DFT results

Within DFT-PBE, the (001) surface of Li2HOI in Pnma (6.6 Å film) is found to have an IP of 6.0 eV.
Within r2SCAN+D3(BJ), the (112̄0) surface plane of Cd₂Hg₂SeTe₃ in R3m (6.9 Å film) (remark: doubtful: it includes the strain energy of another functional's geometry) is found to have a surface energy per unit area of 0.3 J m⁻².
Within DFT-r2SCAN, Al substituting for Ge (Al(Ge)) in PdNiGeSi in Pmn2₁ (1 in 8) is found to have an electronic DOS in a window of about ±0.4 eV centered on the Fermi energy of 0.266 states/eV per atom.
Y substituting for Hf (Y(Hf)) in Hf₃GeO₈ in P4̄3m (1 in 6) was studied in AM05 (remark: doubtful), where its net spin magnetization integrated over the cell equals 0.002 μ_B and its largest on-site spin moment equals 0.000 μ_B.